{"compound": "amorphous In-Ga-Zn oxide (In:Ga:Zn = 2:3:1)", "system": "In atom (bonded to 6 O; to 5 O without the defect; 2.93 Å from the defect) at interstitial H (charge -1; as a hydroxyl; nearest metals Ga at 2.4 Å, Ga at 2.5 Å, In at 2.6 Å, Ga at 2.7 Å and In at 2.9 Å)", "method": "r2SCAN meta-GGA", "remark": "such values missed their lab check, which had only other elements; a learned potential made the glass; it may ionize in a larger cell; metals trap two of the electrons, and in HSE06 such forms are almost never as stable as charge +1; the sign means little, as η is near 1", "QCC C_Q for In-115 [MHz]": 169, "quadrupolar asymmetry parameter η_Q": 0.97}
{"compound": "amorphous indium zinc oxide with an atomic In:Zn ratio of 5:1", "system": "In atom (bonded to 5 O at 2.03 to 2.36 Å), defect-free, melt-quenched sample 5", "method": "HSE06 on r2SCAN geometries", "remark": "such values missed their lab check, which had only other elements; a learned potential made the glass", "QCC C_Q for In-115 [MHz]": -237}
{"compound": "amorphous In2O3", "system": "In atom (bonded to 6 O at 2.12 to 2.23 Å) (the higher in coupling of 2 such), defect-free, melt-quenched sample 6", "method": "HSE06 on r2SCAN geometries", "remark": "such values missed their lab check, which had only other elements; a learned potential made the glass", "QCC C_Q for In-115 [MHz]": 102}
{"compound": "amorphous In-Ga oxide (In:Ga = 2:1)", "system": "In atom (with a share of the trapped electrons; neighbours O at 2.14, 2.19, 2.23, 2.27 and 2.44 Å; nearest metal Ga at 3.14 Å; 2.06 Å from the defect) at an O vacancy (charge 0; the missing O was bonded to 2 In and 2 Ga; nearest metals Ga at 1.6 Å, In at 2.1 Å, Ga at 2.2 Å, In at 2.4 Å and Ga at 3.4 Å)", "method": "LAK on r2SCAN geometries", "remark": "such values missed their lab check, which had only other elements; a learned potential made the glass; the structure isn't a minimum in HSE06; the sign means little, as η is near 1", "QCC C_Q for In-115 [MHz]": 117, "quadrupolar asymmetry parameter η_Q": 0.90}
{"compound": "a-In–Ga–Zn–O with cation ratio In:Ga:Zn = 3:2:1", "system": "In atom (bonded to 5 O; 3.50 Å from the defect) at interstitial H (charge +1; as a hydroxyl; nearest metals Zn at 2.3 Å, In at 2.4 Å, In at 2.6 Å, In at 2.7 Å and In at 3.5 Å)", "method": "HSE06 on r2SCAN geometries", "remark": "such values missed their lab check, which had only other elements; a learned potential made the glass", "QCC C_Q for In-115 [MHz]": -216}
{"compound": "amorphous In-Ga-Zn oxide (In:Ga:Zn = 10:1:1)", "system": "In atom (bonded to 6 O; 2.29 Å from the defect) at an O vacancy (charge +2; the missing O was bonded to 4 In; nearest metals In at 2.0 Å, In at 2.2 Å, In at 2.3 Å, In at 2.3 Å and Ga at 3.4 Å)", "method": "r2SCAN meta-GGA", "remark": "such values missed their lab check, which had only other elements; a learned potential made the glass", "QCC C_Q for In-115 [MHz]": -134, "quadrupolar asymmetry parameter η_Q": 0.77}
{"compound": "amorphous indium gallium oxide with an atomic In:Ga ratio of 3:1", "system": "In atom (bonded to 6 O; 3.40 Å from the defect) at an O vacancy holding one H (charge +1; as H on metal; the missing O was bonded to 2 In and 2 Ga; nearest metals Ga at 1.9 Å, In at 2.3 Å, Ga at 2.4 Å, In at 2.5 Å and Ga at 3.4 Å)", "method": "HSE06 on r2SCAN geometries", "remark": "such values missed their lab check, which had only other elements; a learned potential made the glass; the structure isn't a minimum in HSE06; includes a lasting rearrangement of the glass", "QCC C_Q for In-115 [MHz]": 83}
{"compound": "amorphous indium zinc oxide with an atomic In:Zn ratio of 2:1", "system": "In atom (bonded to 5 O at 2.07 to 2.34 Å), defect-free, melt-quenched sample 8", "method": "r2SCAN meta-GGA", "remark": "such values missed their lab check, which had only other elements; a learned potential made the glass", "QCC C_Q for In-115 [MHz]": -239, "quadrupolar asymmetry parameter η_Q": 0.19}